Calculated properties

Task: estimate the PBE0-D3(BJ)//ωB97X-D3(BJ) result for the gas-phase ion-pair formation e⁻ + EtOH → OEt⁺ (rearranged) + H⁻ + e⁻ (parent molecule: ethanol) (remark: not checked against measurements).
Answer: thermochemical threshold at 0 K 9.99 eV

Q: What does DD-PBE0 give for interstitial oxygen in amorphous InGaZnO4 (site forming a peroxide in charge state 0, one O bonded to Ga (1.94 Å) and In (2.21 Å), the other to In (2.10 Å) and Zn (2.17 Å)) (remark: a learned potential made the glass; not checked against measurements, and a related check on crystals missed; a single hole may be bound too weakly; one site in one model)?
A: The (0/1−) acceptor level below the conduction band is 1.26 eV, the (1−/2−) double acceptor level below the conduction band is 2.06 eV, the (0/1−) acceptor level above the valence band is 2.07 eV and the (1−/2−) double acceptor level above the valence band is 1.27 eV.

Task: estimate the HSE06 + Boltzmann transport with a constant mean free path result for CrB-type vanadium monoboride (after r2SCAN structural relaxation, unit cell with c < a < b) (remark: the same calculation in r2SCAN missed its lab check).
Answer: ordinary RH at 295 K (H ∥ a, low-field limit, negative if electron-like) -7.04 ×10⁻¹⁰ m³/C, low-field Hall coefficient R0 for H ∥ b at T = 295 K -3.92 ×10⁻¹⁰ m³/C, normal Hall coefficient at 295 K in a weak magnetic field parallel to c (negative for n-type conduction) -10.9 ×10⁻¹⁰ m³/C and ordinary RH at 295 K (low-field limit, directional average, negative if electron-like) -7.27 ×10⁻¹⁰ m³/C

Task: estimate the scalar-relativistic ωB97M-V result for a single gas-phase pair of neutral Sc atoms (lowest-energy state found, separate α and β spatial orbitals) (remark: unlike r2SCAN's).
Answer: Nα − Nβ at R = 0.9 Å 2, Nα − Nβ at R = 1.3 Å 2, Nα − Nβ at R = 1.4 Å 0.00, Nα − Nβ at R = 1.5 Å 0.00, Nα − Nβ at R = 1.6 Å 0.00 and Nα − Nβ at R = 2 Å 0.00

Q: What does transition-state theory on r2SCAN+rVV10 give for the reaction MoCl5 → MoCl4* + Cl* at a full inhibitor layer of butanethiol (bound by BuSH + OH* → C4H9S* + H2O; 4.1 per nm²) on amorphous MoO3 slab with a surface OH density of 4.1 per nm², modeling the native oxide on molybdenum (1.46 nm² surface unit cell, gas-phase pressure of 10 Pa) (remark: not checked against measurements; a product has no bond to the surface, and might desorb; a surface atom is drawn up, over an unknown barrier; includes a rearrangement of the surface; may be too low, as electrons probably enter the slab's coarsely sampled conduction band; no saddle was found; one patch of a glass that a learned potential made; other bonds change too; the product can fall back, so it assumes a further step that takes 1 s; the products lie above the transition state; with estimated vibrations)?
A: The log10(net TOF / s⁻¹) at 250 °C, without competing reactions is -8.9, the log10(net TOF / s⁻¹) at 400 °C, without competing reactions is -9.9 and the log10(net TOF / s⁻¹) at 550 °C, without competing reactions is -10.6.

Q: What does PBEsol on r2SCAN+rVV10 geometries give for a superlattice of alternating (111) layers of perovskite SrTiO3 and CaZrO3 (2 and 2 cation planes in turn, stress-free, space group R3, pseudocubic axes a ≤ b ≤ c) (remark: this method missed its lab check)?
A: The high-frequency dielectric constant along a is 5.15, the relative permittivity at optical frequencies for E ∥ b is 5.15 and the c-axis electronic dielectric constant is 5.16.

Task: estimate the r2SCAN-D4//ωB97X-D3(BJ) result for dissociative ionization of gaseous Ru(C2H4)(CO)3 by electron impact to give Ru(C2H4)(CO)2 + CO⁺ + 2 e⁻ (remark: not checked against measurements).
Answer: thermochemical threshold at 0 K 15.61 eV

Task: estimate the harmonic transition-state theory on r2SCAN+rVV10//rev-vdW-DF2 result for scission of surface-bound Co(CH2CCH2)(CO)3 into surface-bound Co(CO)3 and CH2CCH2 on Co(0001) (remark: the same calculation in rev-vdW-DF2 missed its lab check on barriers; its magnetic state may differ from rev-vdW-DF2's).
Answer: log10 of the rate constant of the forward reaction in s⁻¹ at 200 °C 8.0, log10 of the rate constant of the forward reaction in s⁻¹ at 300 °C 8.9 and log10 of the rate constant of the forward reaction in s⁻¹ at 400 °C 9.6

Q: What does r2SCAN+rVV10 give for the reaction La* + 3 HCl(g) + PEt3(g) → La vacancy holding 3 H + LaCl3(PEt3)(g) at a top La atom (originally bonded to 6 O) on bare (0001) surface of hexagonal La2O3 (surface area of 1.20 nm² per cell) (remark: not checked against measurements)?
A: The overall reaction energy per removed atom is -2.37 eV.

Task: estimate the hybrid DFT (HSE06) result for the C interstitial near the SiO2/4H-SiC(1-100) interface (1.1 Å into the amorphous SiO2 from interface 1, bonded to 1 C + 1 O at charge +2, bonded to 1 O + 2 Si at charge -2) (remark: one site in one model; includes a wider rearrangement of the stack; the defect moves or rebonds away from this site; this method missed its lab check).
Answer: effective correlation energy U for defect charge q = +1 0.29 eV and effective correlation energy U for defect charge q = -1 0.95 eV

Task: estimate the r2SCAN-D4//ωB97X-D3(BJ) result for dissociative ionization of gaseous SrO by electron impact to give Sr + O⁺ + 2 e⁻ (remark: not checked against measurements).
Answer: thermochemical threshold at 0 K 18.47 eV

Task: estimate the r2SCAN+rVV10 result for zb-Al0.67Sc0.33N:Ga with Ga on 16.7% of cation sites (relaxed lattice parameters and positions (zero stress), one Al24Sc16Ga8N48 SQS, no configurational averaging) (remark: not checked against measurements).
Answer: total energy difference with respect to the wurtzite phase 93.2 meV per formula unit